Formula & Case & Functional & Remark & I$_{IR}$ per cell (E ⊥ surface) [km/mol] \\
\hline
α-cristobalite SiO$_2$(101) surface with 4.9 single silanol groups per nm² & band of the antisymmetric deformation of CH3 bonded to Si (6 modes per cell) at the reacting site before the step O-SiMe3* + AlCl3 → O-AlCl2* + SiMe3Cl (earlier: SiMe3(NMe2) binds at O-H and loses NMe2 as HNMe2), cell covering 1.6 square nanometres & rev-vdW-DF2 & not checked against measurements & 9.8 \\